First-principles data

With BLYP, we obtain for a neutral Bi vacancy in Bi2AsSe (space group R-3m) (28-atom cell) an electronic density of states near the Fermi level (within about 0.4 eV) of 0.439 states/eV per atom.

With vdW-DF-cx, we obtain for a (110)-oriented surface of Ca$_3$FeN$_3$ (space group Cmcm) (12.8 Å slab) (remark: doubtful: it includes the strain energy of another functional's geometry) a surface energy γ of 1.64 J m⁻².